Simulation summary

formula; system; functional; remark; Ge 3d5/2 binding energy (referenced to the vacuum level of the adsorbate-free surface, calibrated to one measured line) [eV]; binding energy offset of the germanium 3d5/2 photoemission peak from the substrate's own peak [eV]
unpassivated germanium (100) in the p(2×2) tilted-dimer structure; "surface Ge atom (bonded to 3 Ge, and to Cl of the adsorbate; 0.6 Å below the adsorbate-free surface's top heavy atom; one of 4 alike) beside intact adsorbed MoOCl4, adsorption density 0.78 nm⁻²"; PBEsol ΔSCF on r2SCAN+rVV10 geometries; "its lab check passed, but had no case like this; a 3p hole stands in for the 3d one; at best metastable, as a reacted form is lower"; 34.23; 0.41